With binary-encounter-Bethe (BEB) theory on Hartree-Fock orbitals with an ωB97M-V threshold, we obtain for gaseous Ru(CNMe) (name: (methyl isocyanide)ruthenium) (remark: not checked against measurements; Hartree-Fock's electronic state may differ from DFT's) a total electron-impact ionization cross section at 50 eV of 13.9 Å², a total electron-impact ionization cross section at 70 eV of 14.4 Å², a total electron-impact ionization cross section at 100 eV of 13.9 Å², a total electron-impact ionization cross section at 200 eV of 11.1 Å², a total electron-impact ionization cross section at 500 eV of 6.55 Å² and a total electron-impact ionization cross section at 1000 eV of 3.98 Å². Calculations on gaseous TaCl3(NEtMe) (name: trichloro(ethylmethylamido)tantalum) with binary-encounter-Bethe (BEB) theory on Hartree-Fock orbitals with an ωB97M-V threshold (remark: not checked against measurements; Hartree-Fock's electronic state may differ from DFT's) yield a total electron-impact ionization cross section at 50 eV of 21.5 Å², a total electron-impact ionization cross section at 70 eV of 22.8 Å², a total electron-impact ionization cross section at 100 eV of 22.2 Å², a total electron-impact ionization cross section at 200 eV of 17.6 Å², a total electron-impact ionization cross section at 500 eV of 10.3 Å² and a total electron-impact ionization cross section at 1000 eV of 6.21 Å². With binary-encounter-Bethe (BEB) theory on Hartree-Fock orbitals with an ωB97M-V threshold, we obtain for gaseous Hf(MeCp) (name: (methylcyclopentadienyl)hafnium) (remark: not checked against measurements; its ionization threshold is unsure; Hartree-Fock's electronic state may differ from DFT's) a total electron-impact ionization cross section at 50 eV of 18.9 Å², a total electron-impact ionization cross section at 70 eV of 19.3 Å², a total electron-impact ionization cross section at 100 eV of 18.2 Å², a total electron-impact ionization cross section at 200 eV of 14.0 Å², a total electron-impact ionization cross section at 500 eV of 8.08 Å² and a total electron-impact ionization cross section at 1000 eV of 4.86 Å². With binary-encounter-Bethe (BEB) theory on Hartree-Fock orbitals with an ωB97M-V threshold, we obtain for gaseous Mo(CO)2(CNMe) (name: dicarbonyl(methyl isocyanide)molybdenum) (remark: not checked against measurements; Hartree-Fock's electronic state may differ from DFT's) a total electron-impact ionization cross section at 50 eV of 17.4 Å², a total electron-impact ionization cross section at 70 eV of 18.5 Å², a total electron-impact ionization cross section at 100 eV of 18.2 Å², a total electron-impact ionization cross section at 200 eV of 14.8 Å², a total electron-impact ionization cross section at 500 eV of 8.87 Å² and a total electron-impact ionization cross section at 1000 eV of 5.43 Å². Calculations on gaseous HfCp2(OMe) (name: bis(cyclopentadienyl)(methoxo)hafnium) with binary-encounter-Bethe (BEB) theory on Hartree-Fock orbitals with an ωB97M-V threshold (remark: not checked against measurements; Hartree-Fock's electronic state may differ from DFT's) yield a total electron-impact ionization cross section at 50 eV of 29.1 Å², a total electron-impact ionization cross section at 70 eV of 30.7 Å², a total electron-impact ionization cross section at 100 eV of 29.8 Å², a total electron-impact ionization cross section at 200 eV of 23.6 Å², a total electron-impact ionization cross section at 500 eV of 13.9 Å² and a total electron-impact ionization cross section at 1000 eV of 8.41 Å². Calculations on gaseous InH2(NMe3) (name: dihydrido(trimethylamine)indium) with binary-encounter-Bethe (BEB) theory on Hartree-Fock orbitals with an ωB97M-V threshold (remark: not checked against measurements) yield a total electron-impact ionization cross section at 50 eV of 14.5 Å², a total electron-impact ionization cross section at 70 eV of 15.3 Å², a total electron-impact ionization cross section at 100 eV of 14.9 Å², a total electron-impact ionization cross section at 200 eV of 11.9 Å², a total electron-impact ionization cross section at 500 eV of 7.14 Å² and a total electron-impact ionization cross section at 1000 eV of 4.38 Å². With binary-encounter-Bethe (BEB) theory on Hartree-Fock orbitals with an ωB97M-V threshold, we obtain for gaseous BiMe (name: methylbismuth) (remark: not checked against measurements) a total electron-impact ionization cross section at 50 eV of 8.89 Å², a total electron-impact ionization cross section at 70 eV of 8.65 Å², a total electron-impact ionization cross section at 100 eV of 7.85 Å², a total electron-impact ionization cross section at 200 eV of 5.67 Å², a total electron-impact ionization cross section at 500 eV of 3.11 Å² and a total electron-impact ionization cross section at 1000 eV of 1.83 Å². With binary-encounter-Bethe (BEB) theory on Hartree-Fock orbitals with an ωB97M-V threshold, we obtain for gaseous Mo(CO)4(PH3) (name: tetracarbonyl(phosphine)molybdenum) (remark: not checked against measurements; Hartree-Fock's electronic state may differ from DFT's) a total electron-impact ionization cross section at 50 eV of 19.2 Å², a total electron-impact ionization cross section at 70 eV of 20.7 Å², a total electron-impact ionization cross section at 100 eV of 20.5 Å², a total electron-impact ionization cross section at 200 eV of 16.9 Å², a total electron-impact ionization cross section at 500 eV of 10.2 Å² and a total electron-impact ionization cross section at 1000 eV of 6.26 Å².